DFT results

Formula & Symmetry & Theory & Density of electronic states g(E) within roughly 0.2 eV on either side of the Fermi level [states/eV per atom] & Voigt–Reuss–Hill shear modulus [GPa] & Young's modulus (Voigt–Reuss–Hill average) [GPa] & Elastic constant C11 [GPa] & Elastic constant C12 [GPa] & Elastic constant C13 [GPa] \\
\hline
MoSi2Ti3 & P-3m1, No. 164 & DFT (PBEsol) & 0.740 & 53.13 & 144.7 & 252.7 & 186.0 & 85.88 \\